DFT results

ωB97M-V/SMD//B3LYP-D4 with no outer waters gives [Ce(SO4)(OH)(H2O)7]+ in water (tricapped trigonal prismatic, singlet, ligand bound by 1 sulfuryl O; ligand, in any protonation state: sulfate) a WBO for the Ce–sulfuryl O bond of the ligand of 0.73, a Ce–hydroxido Wiberg BO of 1.27, a smallest Wiberg bond order among the Ce–OH2 bonds of 0.26 and a largest Wiberg index between cerium and any aqua ligand of 0.40.